DFT results

[RPBE//rev-vdW-DF2] reaction Ru(C6H6)(chd)* + O* → Ru(C6H6)* + cyclo[CH(O)CH2CH2CHCHCH]* on Ru(0001) precovered with 5.0 O per nm², 1.59 nm² cell, chd: 1,3-cyclohexadiene (remark: only an estimate, as no saddle converged): activation barrier from reactants adsorbed at infinite separation = 4.45 eV